DFT results

crystal, space group, system, theory, r2SCAN+U energy of the highest occupied 4f state [eV], energy position of the first unoccupied 4f state from r²SCAN+U [eV]
NaNd(CO3)2, #26, "U: 5, valence: 3", "r²SCAN+U, with Nd³⁺ and U = 5 eV", -3.3, 4.1
Tm2TiO5, Pnma, "U: 5, valence: 3", "r²SCAN+U, with Tm³⁺ and U = 5 eV", -2.1, 4.3